DFT results

Task: estimate the r²SCAN result for W at the Σ5 (310)[001] symmetric tilt grain boundary in fcc Cu (substituting for Cu 1.6 Å from the boundary plane, one solute atom per 0.81 nm²) (remark: this method missed its lab check).
Answer: solute segregation energy, referenced to a substitutional site in bulk Cu (negative values favour segregation) -0.22 eV

Task: estimate the rev-vdW-DF2 result for subsurface H_i in TiSi₂(111) (C54 phase, Si termination) (axes a < b < c, the most weakly bound atom of an adsorbed layer of 10.3 H atoms/nm² (7 per cell), with the others left on the surface, most stable site 2.15 to 4.3 Å deep) (remark: the clean surface is partly reconstructed; the layer reconstructs the surface, and other reconstructions may be lower).
Answer: largest atomic displacement in the host lattice caused by all the cell's hydrogen atoms together 1.15 Å and substrate deformation energy per supercell caused by all its H atoms 1.43 eV

Q: What does transition-state theory on optB88-vdW//r2SCAN+rVV10 give for MoO2Cl2 adsorbed on a full inhibitor layer of (dimethylamino)trimethylsilane (bound by SiMe3(NMe2) → SiC5H14N* + ½ H2; 2.0 per nm²) on bare Mo(110) surface (1.54 nm² cell, gas at 10 Pa) (remark: not checked against measurements; with estimated vibrations)?
A: The log10 θ_eq of the intact molecule at 400 °C, neglecting reactions is -1.9.

Task: estimate the LAK on r2SCAN geometries result for F-43m 3C-SiC with 0.926% Ga occupancy of the C site (4.5×10²⁰ cm⁻³) (periodic array of neutral dopants, at the undoped r2SCAN lattice, no spin-orbit coupling) (remark: not checked against measurements).
Answer: calculated shift in bandgap energy from the undoped to the doped crystal (host-like band edges) 0.074 eV

Task: estimate the optB88-vdW//rev-vdW-DF2 result for the elementary step Ti(NH₃)I* → Ti(NH₂)I* + H* at the N/Ti-terminated (100) surface of TiN (remark: this method puts whole depositions too far uphill).
Answer: energy change of the surface reaction, each species adsorbed on its own -0.85 eV

Q: What does r²SCAN give for interstitial C at the coherent twin boundary on (10-12) in Ru [P63/mmc] (remark: not checked against measurements)?
A: The E_seg at the most favorable fault site, negative for attraction to the fault is -0.854 eV.

Task: estimate the CCSD(T)//PBE0-D3(BJ) result for the gas-phase reaction BCl(NMe2)2 → BCl(NMe2) + NMe2 (remark: not checked against measurements).
Answer: bond dissociation enthalpy, ΔH_298 465.0 kJ/mol

Q: What does r²SCAN give for ordinary Zn–O bond in the vicinity of the interface of amorphous HfO₂ on amorphous InGa₃Zn₂O₈ (0.3 Å into the amorphous HfO2 from interface 1, total charge 0, reaction: Zn-O + H2O → Zn-OH + H-O) (remark: one path at one site in one model; not checked against measurements)?
A: The energy of the reaction-path starting point relative to the neutral site and H₂O at infinite separation is -0.23 eV, the E_TS relative to neutral site + H₂O(g) is 0.86 eV and the formation energy of the final state from the neutral site and gas-phase H₂O is 0.12 eV.

Task: estimate the HSE06 ΔSCF on r2SCAN+rVV10 geometries result for a surface Hf atom (bonded to 6 O, and to I of the adsorbate; 1.8 Å below the adsorbate-free surface's top heavy atom) beside the adsorbed product of the step O-H* + O-HfI3* → (O)2HfI2* + HI (earlier: HfI4 binds at O-H and loses I as HI) on hydroxylated m-HfO₂(1̄11) with terminal and bridging OH coverages of 2.3 and 2.3 nm⁻² (coverage 0.76 per nm²) (remark: its lab check passed, but had no case like this; its calibration, in a metal, may not carry over; the product may have lower forms; less sure for a transition metal in a compound).
Answer: Hf 4f7/2 binding energy (referenced to the vacuum level of the adsorbate-free surface, calibrated to one measured line) 21.37 eV

Q: What does RPA on r2SCAN's orbitals give for an extra Na atom in amorphous sp²-bonded BN (charge +1, mean over cells) (remark: not checked against measurements; the glass is a bond-switching model; from 1 of 3 cells)?
A: The migration-barrier difference from r2SCAN for moving 10 Å out of the lowest-energy site is -0.06 eV.

Q: What does DD-r2SCAN give for a defect pair of substitutional In and substitutional B in diamond cubic Si [Fd3̄m] (in its lowest form at each charge) (remark: the pair may not be bound)?
A: The relaxation volume in charge state -2 with the Fermi level at the valence band maximum is -5.8 Å3, the Ω_rel for q = -2 with E_F at the conduction-band minimum is -0.4 Å3, the linear strain dependence of the formation energy under in-plane biaxial tension on (001), defect charge -2, Fermi level pinned at the valence band edge is 46 meV/%, the strain derivative of the defect formation energy for uniaxial stress along [110] (tensile strain positive), charge state -2, E_F at the VBM, minimum over defect orientations is 15 meV/% and the max ∂E_form/∂ε for [110] uniaxial stress, tension positive, maximum taken over orientations, charge state q = -2, ε_F = VBM is 28 meV/%.

Task: estimate the PBE0-D3(BJ) result for gaseous SiMe3(OMe).
Answer: magnitude of the dipole moment 1.01 D, highest occupied molecular orbital (HOMO) energy -7.61 eV, calculated HOMO–LUMO gap 7.37 eV, ZPE 401.6 kJ/mol, S°_298 405 J/(mol K) and harmonic ν̃ of the most intense IR band 860 1/cm

Q: What does r2SCAN+rVV10 give for the reaction O-SiH3* + H2O → O-SiH2(OH)* + H2 (co-reactant's ligand exchange; following O-H* + SiH3(NiPr2) → O-SiH3* + HNiPr2; the grafted Si is bonded to one O of the surface) on amorphous InGaZnO₄ with an areal OH density of 6.9 groups/nm² (1.16 nm² cell) (remark: one patch of a glass that a learned potential made)?
A: The net charge of the reacting Si atom from Bader analysis of the transition state is 3.05 e.

Q: What does DD-r2SCAN give for Pt at the Mg position in cubic MgO [Fm3̄m] (in its lowest form at each charge) (remark: not checked against measurements)?
A: The isotropic elastic dipole in charge state +2 with the Fermi level at the VBM (positive for lattice expansion) is 5.1 eV.

Q: What does rev-vdW-DF2 give for Rh(CH₂CHCH₂)(CO)₂(ads) → Rh(CH₂CHCH₂)(CO)(ads) + CO(ads) on Rh(111) (remark: this method missed its lab check)?
A: The E_a from the adsorbed reactant is 0.25 eV and the transition-state energy referenced to the vapor-phase reactant is -3.01 eV.

Task: estimate the LAK on r2SCAN geometries result for an O atom (bonded to 2 In and 2 Zn; 2.50 Å from the defect) at an O vacancy (charge 0; the missing O was bonded to 2 In and 2 Zn; nearest metals Zn at 1.7 Å, In at 2.0 Å, In at 2.1 Å, Zn at 2.4 Å and In at 3.2 Å) in amorphous InGaZnO_x (In/Ga/Zn molar ratio 1/1/2) (remark: such values missed their lab check; a learned potential made the glass).
Answer: C_Q (e²qQ/h) of ¹⁷O 1.93 MHz